First-principles data

| crystal | space group | system | theory | remark | result |
|---|---|---|---|---|---|
| Al(N(CH3)2)F2* → Al(N(CH3)2)F* + F* on the Al/Ni-terminated NiAl(110) surface | - | - | RPBE//rev-vdW-DF2 | this method puts whole depositions too far uphill | ΔrE for separately adsorbed species 0.63 eV |
| InGaZnO4 (amorphous, low density, 4.75 g/cm³) | - | O atom (bonded to 2 Ga and 1 Zn at 1.86 to 1.95 Å), sample 6, generated by quenching, no defect introduced | LAK on r2SCAN geometries | such values missed their lab check; a learned potential made the glass | NQCC C_Q for ¹⁷O 5.32 MHz |
| trimethylsiloxy-functionalized α-cristobalite SiO2(101) (2.4 OSiMe3 and 2.4 OH per nm²) with adsorbed CF3 | - | coverage 0.61 per nm², reacted: split into C2H3F2 (with CH3 from the surface, unbound) and F (on Si), 1 C-F bond opened | ωB97M-V//r2SCAN+rVV10 | not checked against measurements; one of several forms of this termination; other products may be lower | ΔE_ads, reactive, from the gas phase (exothermic < 0) -2.29 eV |
| slab model of the orthorhombic Pca21 HfO2 (011) surface (free-standing, 7 cation layers) | - | bulk polarization along c, pristine surfaces | r2SCAN on r2SCAN+rVV10 geometries | not checked against measurements | E(parent bulk) − E(monoclinic P21/c bulk) 61.7 meV per cation |
| wurtzite AlN with 8.33% Zn and 8.33% Ti on the cation sublattice | - | (0001) film, in-plane biaxial strain +2%, a single quasi-random Al40Zn4Ti4N48 configuration | r2SCAN+rVV10 | - | effective coordination number of aluminum 4.0; mean bond length at Al sites 1.907 angstrom; effective coordination number of zinc 4.0; mean bond length at Zn sites 2.049 angstrom; effective coordination number of titanium 3.9; mean bond length at Ti sites 1.939 angstrom |
| wurtzite ZnO | P63mc | N on O's site next to N on O's site, charge -1, spin 1/2, about Cs symmetry, nucleus: Zn with 1 N at 1.93 Å and 3 O at 2.00 to 2.01 Å, 1.93 Å from the atom with the most spin, mean of 2 alike | HSE06 hybrid DFT | - | quadrupole coupling constant of ⁶⁷Zn -20.6 MHz; ηQ 0.23; integrated spin magnetization in the atom's Voronoi volume 0.003 electrons; Ns↑ − Ns↓ in the atom's PAW sphere -0.004 electrons; spin-up minus spin-down p occupation in the atom's PAW sphere -0.003 electrons; d contribution to the site's PAW-sphere spin magnetisation 0.009 electrons |
| CH3NCH2 adsorbed on Si-terminated C54-TiSi2(111) | - | - | rev-vdW-DF2 | this method missed its lab check on binding energies | harmonic Gibbs free energy of adsorption at 10 Pa and 200 °C -0.36 eV; harmonic Gibbs free energy of adsorption at 10 Pa and 300 °C -0.08 eV; harmonic Gibbs free energy of adsorption at 10 Pa and 400 °C 0.19 eV |
| clean TiN(100) | - | reaction BuCN → C5H8N* + H* (by C-H scission, on the surface's metal atoms; BuCN = pentanenitrile), slab cell with a surface area of 1.16 nm² | RPBE//r2SCAN+rVV10 | r2SCAN+rVV10 missed its lab check on barriers | energy barrier with respect to the adsorbed state 1.78 eV; energy of the transition state with respect to the separated reactants 1.83 eV |
| reaction Ru(chd)* + O* → Ru(cyclo[CH2CHCHCHCHCH])* + OH* on Ru(10-15) | - | chd: 1,3-cyclohexadiene | RPBE//rev-vdW-DF2 | the barrier may be far too high, as the path may not begin at the reactant's lowest pose | transition-state energy relative to the separately adsorbed reactants 1.57 eV |
| monoclinic ZrHfO4 | Pc | substitutional Cu on the Hf site (Cu_{Hf}), polar orthorhombic phase, Hf and Zr in alternate (001) planes, charge 0, spin 3/2, about C1 symmetry, nucleus: Cu with 6 O at 1.96 to 2.17 Å, part of the defect and with the most spin | HSE06 hybrid DFT | a lower, rearranged state exists | integrated spin magnetization in the atom's Voronoi volume 1.027 electrons; Ns↑ − Ns↓ in the atom's PAW sphere -0.009 electrons; spin-up minus spin-down p occupation in the atom's PAW sphere -0.012 electrons; d contribution to the site's PAW-sphere spin magnetisation 1.059 electrons |
| a-In–Ga–Zn–O with cation ratio In:Ga:Zn = 4:2:3 | - | O atom (bonded to 2 In and 1 Zn; to 3 In and 1 Zn without the defect; 2.52 Å from the defect) at an O vacancy holding two H (charge +2; as one H on metal and a hydroxyl; the missing O was bonded to 1 In, 1 Ga and 2 Zn; nearest metals Ga at 1.8 Å, Zn at 2.1 Å, In at 2.5 Å, Zn at 2.9 Å and Zn at 3.5 Å) | LAK on r2SCAN geometries | such values missed their lab check; a learned potential made the glass | NQCC C_Q for ¹⁷O 4.57 MHz |
| a-In–Ga–Zn–O with cation ratio In:Ga:Zn = 1:2:1 | - | O atom (bonded to 3 In and 1 Ga at 1.85 to 2.53 Å), sample 2, generated by quenching, no defect introduced | r2SCAN with semicore states | such values missed their lab check; a learned potential made the glass; the sign means little, as η is near 1 | NQCC C_Q for ¹⁷O 3.86 MHz |